We ran PBE on C2Mo3N4Ti3 [No. 156] and found that its electronic DOS in a window of about ±0.4 eV centered on the Fermi energy is 0.431 states/eV per atom.